Compound  Theory  Remark  High-frequency dielectric constant  Static dielectric constant
Si–Al–B–O–N glass (22.7 at.% Si, 10 at.% Al, 4.5 at.% B, 54 at.% O and 8.8 at.% N)  r2SCAN+rVV10  a learned potential made the glass  2.45  4.88
GeAsSe glass (atomic ratio Ge:As:Se = 47:16:37)  r2SCAN+rVV10  a learned potential made the glass  14.0  20.9
Al–Si–Y–O–N glass (15.6 at.% Al, 11.7 at.% Si, 11.7 at.% Y, 53.6 at.% O and 7.3 at.% N)  r2SCAN+rVV10  a learned potential made the glass  3.17  10.5
amorphous Si81Sr19 oxynitride with 56% N  r2SCAN+rVV10  a learned potential made the glass  3.29  8.73
GeSbS glass (atomic ratio Ge:Sb:S = 8:24:68)  r2SCAN+rVV10  a learned potential made the glass  6.93  14.6
Ti–Ta–Te–O glass (16.3 at.% Ti, 7.7 at.% Ta, 8 at.% Te and 67.9 at.% O)  r2SCAN+rVV10  a learned potential made the glass  5.01  27.5
Si–Zr–O–N glass (33.5 at.% Si, 4.6 at.% Zr, 33.4 at.% O and 28.5 at.% N)  r2SCAN+rVV10  a learned potential made the glass  3.49  8.75
Hf–Ti–O glass (19.7 at.% Hf, 13.7 at.% Ti and 66.7 at.% O)  r2SCAN+rVV10  a learned potential made the glass  4.86  23.5
Al–Na–Si–Zr–O glass (15.3 at.% Al, 13.2 at.% Na, 7.2 at.% Si, 6.8 at.% Zr and 57.5 at.% O)  r2SCAN+rVV10  a learned potential made the glass  2.71  9.17
amorphous Al70Zr12Ba11Si7 oxide  r2SCAN+rVV10  a learned potential made the glass  3.00  10.2
amorphous Si50B45Ti5 oxide  r2SCAN+rVV10  a learned potential made the glass; the cells have voids  2.22  3.88
Si–Al–Zr–B–O–N glass (19.4 at.% Si, 10.8 at.% Al, 3.7 at.% Zr, 3.4 at.% B, 52.6 at.% O and 10 at.% N)  r2SCAN+rVV10  a learned potential made the glass  2.91  7.32